- zirconium hafnium carbide (ZrHfC2) (P4/mmm, tetragonal): GGA-PBE formation energy -1.0 eV/atom
- intermetallic YZr2Ni3Al3 (Imm2, orthorhombic): GGA-PBE volume 17 Å³/atom
- Zn3S2Se (P3m1, trigonal): GGA-PBEsol volume 20 Å³/atom
- alpha-sodium aluminum dioxide, uniaxial strain ε = -1% along [1-100]: GGA-PBE lattice constant c 16.10 Å, density 3.508 g/cm³, mean distance to the nearest neighbour 2.044 Å, shortest distance from Al to its first shell of neighbours 1.939 Å, longest distance from Al to its first shell of neighbours 1.958 Å, mean transverse strain 0.196 % [lab value: NaAlO2 (α-NaFeO2 type, R-3m): density 3.61 g/cm³ (high-pressure form, synthesised at 110 kbar and 900 C); unstrained NaAlO2 (α-NaFeO2 type, R-3m): a = 2.868, c = 15.88 Å]
- PbCdSeTe (R3m, rhombohedral), uniaxial strain ε = -3% along [11-20]: DFT-LDA energy relative to the unstrained cell 4.699 meV/atom, uniaxial stress, positive in tension -1.870 GPa
- KSbS2 (R-3m, rhombohedral): MACE-MPA-0+D3(BJ) (machine-learned potential) volume 26 Å³/atom
- B2NP (P-6m2, hexagonal), external pressure of 4 GPa: r2SCAN+D3(BJ) electron effective mass 0.11 m_e
- lanthanum yttrium copper sulfide (LaYCuS4) (I4mm, tetragonal), external pressure of 5 GPa: GGA-PBEsol change in volume -4.889 %
- tantalum niobium carbide (TaNbC2) (R-3m, rhombohedral), biaxially strained by -1.5% in the (0001) plane: GGA-PBE density of states within about 0.2 eV of the Fermi level 0.340 states/eV per atom, mean Fermi velocity 7.477 10⁵ m/s, energy relative to the unstrained cell 9.890 meV/atom, mean in-plane stress, positive in tension -9.609 GPa
- niobium vanadium oxide (NbV3O8) (Cmmm, orthorhombic): GGA-PBEsol density of states within about 0.4 eV of the Fermi level 0.444 states/eV per atom, spin polarisation near the Fermi level 80.70 %, largest spin moment on one atom 1.024 μB
- lanthanum nickel oxide (La3NiO6) (Cmc2_1, orthorhombic): r²SCAN largest spin moment on one atom 1.880 μB
- Al2SeS, sheet, in-plane εxx = εyy = -2%: r²SCAN (remark: without LO-TO splitting) highest zone-center phonon 492 cm-1